Simulation summary

[HSE06 hybrid DFT] S2SeZn3 (Cc): calculated lowest direct bandgap = 2.99 eV, calculated fundamental gap including spin–orbit effects = 2.93 eV
[HSE06 hybrid DFT] BiMg2GaO6 (R3): calculated lowest direct bandgap = 3.27 eV, calculated fundamental gap including spin–orbit effects = 3.14 eV
[HSE06 hybrid DFT] K2NiTe2 (Immm): calculated lowest direct bandgap = 2.24 eV, calculated fundamental gap including spin–orbit effects = 1.16 eV
[HSE06 hybrid DFT] Ag3AsSe4 (Pmn2_1): calculated lowest direct bandgap = 0.96 eV